DFT results

HfGe2 [Cmcm] by LDA => density of electronic states g(E) within roughly 0.2 eV on either side of the Fermi level 0.280 states/eV per atom
Sc2Rh4ZnPb [R-3m] by LDA => density of electronic states g(E) within roughly 0.2 eV on either side of the Fermi level 0.264 states/eV per atom
Co4Ga3V [I4/mmm] by PBEsol => density of electronic states g(E) within roughly 0.2 eV on either side of the Fermi level 0.500 states/eV per atom, near-EF spin polarization 58.21 %, maximum spin magnetic moment on a single atom 0.581 μB, magnetocrystalline anisotropy energy E_MCA (positive favors an easy axis) 0.005 meV per atom, MAE per unit volume (positive for easy-axis anisotropy) 0.063 MJ/m³, orbital magnetic moment μL of the most magnetic species 0.013 μB
Ca4Ni4Al [C2/m], -0.75% biaxial strain in the (010) plane by r2SCAN => density of electronic states g(E) within roughly 0.2 eV on either side of the Fermi level 0.487 states/eV per atom, elastic strain energy 0.744 meV per atom, mean in-plane normal stress in the tension-positive convention -0.817 GPa
SiSe [F-43m] by BEEF-vdW => density of electronic states g(E) within roughly 0.2 eV on either side of the Fermi level 0.371 states/eV per atom, ⟨vF⟩ 4.952 10⁵ m/s, total energy with respect to the Cmc21 structure 735.9 meV per atom
Cr2Ga [I4/mcm] by WC => density of electronic states g(E) within roughly 0.2 eV on either side of the Fermi level 1.071 states/eV per atom
AlAuHf2 [I4/mmm] by PBEsol => density of electronic states g(E) within roughly 0.2 eV on either side of the Fermi level 0.877 states/eV per atom, ⟨vF⟩ 4.257 10⁵ m/s, Hill shear modulus 43.30 GPa, E_VRH 117.5 GPa, elastic stiffness c11 170.7 GPa, elastic stiffness c12 108.5 GPa
O5Ti4 [I4/m], uniaxial [001] strain of +3% by AM05 => density of electronic states g(E) within roughly 0.2 eV on either side of the Fermi level 0.406 states/eV per atom